Crystal & Symmetry & System & Theory & Remark & Result \\
\hline
F diffusion along the Σ7 (321)[-111] symmetric tilt grain boundary in fcc Ir & - & - & DFT-PBEsol & the same calculation in r2SCAN missed its lab check & segregation energy, E_seg, with respect to the most stable bulk site in Ir (negative for attraction) -1.64 eV \\
YAG garnet & - & Sc-on-Y substitution & DFT-HSE06 & less sure for a partly filled d or f shell; the carriers may be the host's own; a charge may not be stable; the host's gap may be too narrow & (0/2+) defect level above the top of the valence band 0.54 eV; (0/2+) defect level below the bottom of the conduction band 5.75 eV; (-/0) defect level above the top of the valence band 5.98 eV; (-/0) defect level below the bottom of the conduction band 0.30 eV \\
tantalum (Ta) & Im-3m, No. 229 & magnesium atoms randomly occupying tantalum lattice sites, 6.0 defects per 100 lattice sites & DFT-PBEsol & - & typical nearest-neighbor distance d(Mg–Mg) 3.59 angstrom; typical nearest-neighbor distance from Mg to Ta 2.88 angstrom; typical nearest-neighbor distance d(Ta–Ta) 2.80 angstrom \\
gaseous Si3H8 & - & name: trisilane & binary-encounter-Bethe (BEB) theory on G0W0 levels//ωB97X-D3(BJ) & this method missed its lab check & peak electron-impact TICS 13.9 Å² \\
clean (100)-oriented TiN surface & - & C atom (in C6H14N; bonded to H, N and 2 C; one of 2 alike) of the adsorbed product of the step SiH3* → SiH2* + H* (earlier: SiH3(NiPr2) dissociates at its bond to NiPr2), at a coverage of 0.86/nm² & r²SCAN on r²SCAN+rVV10 geometries & the product may have lower forms; the hole is probably overscreened in this small cell & Q_Bader of C (final state, incl. core-hole charge) -0.69 e; Bader electrons gained by the adsorbate upon core-hole creation (overestimates the charge transfer) 0.46 \\
TaSi2 & P6222 & interstitial Cr & RPBE on r²SCAN geometries & not checked against measurements & solution energy of Cr relative to bulk Cr 2.80 eV \\
amorphous SiO2 surface with an OH density of 4.1 nm⁻² & - & etch step (*O)SiF3 + HF(g) → *OH + SiF4(g) (HF breaking the last Si-O back bond; once the site has reacted with 2 HF), bonded neighbors of one Si in the initial state: F (1.56 Å), F (1.57 Å), F (1.57 Å), O (1.60 Å), lateral cell area 1.45 nm² & HSE06-D3(BJ)//r²SCAN+rVV10 & r2SCAN+rVV10 missed its lab check on barriers; a lower path may exist; one patch of a glass that a learned potential made; one site of one small amorphous model; the surface is metastable, as it has a lower form & intrinsic barrier from the adsorbed state 1.42 eV \\
monoclinic HfO2 & P21/c & In on Hf's site next to Sn on Hf's site, charge 0, spin 1/2, about C1 symmetry, nucleus: O with 3 Hf at 2.04 to 2.19 Å, 2.68 Å from the atom with the most spin & DD-PBE0 on HSE06 geometries & a lower, rearranged state exists & ¹⁷O A_iso -11.6 MHz; anisotropic part b of the ¹⁷O hyperfine interaction (A∥ = a_iso + 2b) -11.3 MHz; Voronoi spin population of the atom 0.065 electrons \\
4L InSe (AbbA/BccB/CbbC/BccB) & - & stacking order: bottom → top, anions: uppercase & rev-vdW-DF2 & not checked against measurements; sensitive to the choice of valence shells & interlayer adhesion energy per interface 15.63 meV/Å^2 \\
iridium oxide (IrO2) & P4_2/mnm, No. 136 & I interstitial defect, most stable site, I next to 3 O and 1 Ir, host Ir displaced off the lattice sites, I taken from HI with release of H2 & PBEsol on rescaled r²SCAN geometries & not checked against measurements; the small cell strains the interstitial, raising its energy & energy of solution ΔE_sol (ZPE not included) 8.32 eV; energy of dissolution (r2SCAN ZPVE included) 8.35 eV \\
hydroxylated monoclinic ZrO2(001), with 7.5 bridging OH per nm² & - & etch step *Zr + *OH + HF(g) + NH3(g) → *Zr-F + H2O(g) + NH3(g) (HF turning OH into H2O, with NH3 as the proton's relay), 1.07 nm² cell & HSE06-D3(BJ)//r²SCAN+rVV10 & not checked against measurements; the product is barely a minimum & adsorbed product complex energy with respect to the isolated reactants -1.41 eV \\
amorphous In-Ga-Zn oxide (In:Ga:Zn = 2:3:1) & - & O atom (bonded to 2 In, 1 Ga and 1 Zn; 3.51 Å from the defect) at interstitial H (charge +1; as a hydroxyl; nearest metals Ga at 2.4 Å, Ga at 2.5 Å, Ga at 2.6 Å, In at 2.8 Å and Zn at 2.8 Å) & DFT-r2SCAN & not checked against measurements; a learned potential made the glass; without the cell's charged background, about 0.2 eV higher per unit of positive charge; with the core hole its sign may differ & O 1s BE shift (initial state only) vs. mean O BE of the defect-free film -0.10 eV; initial-state contribution to the O 1s binding energy shift, referenced to the same atom with no defect present 0.05 eV \\
adsorbate-free Cu (100) facet & - & N atom (in H3N2; bonded to H and N, and to 2 Cu of the surface) of the adsorbed product of the step N2H4 → NHNH2* + H* (N2H4 dissociates at a bond to H), at a coverage of 0.99/nm² & RPBE ΔSCF on r²SCAN+rVV10 geometries & not checked against measurements; the product may have lower forms & work-function-corrected N 1s BE shift (adsorbate-free surface Φ added) relative to N bonded to 2 H and N in gas-phase N2H4 -2.81 eV \\
alpha-alumina & R-3c, No. 167 & C-on-O substitution, M_tot = 0 μ_B at q = +6, M_tot = 1 μ_B at q = +5, metastable state at q = +6 & DFT-r2SCAN & it has rearranged away from the named sites; one charge is never the lowest (negative U); the same atoms are lower as another defect; an unsure charge correction; this method missed its lab check & (5+/6+) defect level above the top of the valence band 0.08 eV; (5+/6+) defect level below the bottom of the conduction band 7.07 eV \\
cubic Y2O3 & Ia-3 & Ca on Y's site next to N on O's site, charge +1, spin 1/2, on the Y site with 6 O at a mean 2.28 Å, about C1 symmetry, nucleus: Ca with 5 O at 2.27 to 2.33 Å and 1 N at 2.36 Å, part of the defect, 2.36 Å from the atom with the most spin & PBEsol on HSE06 geometries & - & quadrupole coupling constant e²qQ/h of ⁴³Ca -2.29 MHz; Voronoi spin population of the atom 0.016 electrons \\
a-In–Ga–Zn–O with cation ratio In:Ga:Zn = 2:1:1 & - & Ga atom (bonded to 4 O; to 5 O without the defect; 2.17 Å from the defect) at an O vacancy (charge 0; the missing O was bonded to 2 In, 1 Ga and 1 Zn; nearest metals Ga at 2.2 Å, Zn at 2.2 Å, In at 2.3 Å, In at 2.6 Å and In at 3.0 Å) & HSE06 on r²SCAN geometries & such values missed their lab check; a learned potential made the glass; includes a lasting rearrangement of the glass & quadrupole interaction constant C_Q of the ⁷¹Ga nucleus 15.1 MHz \\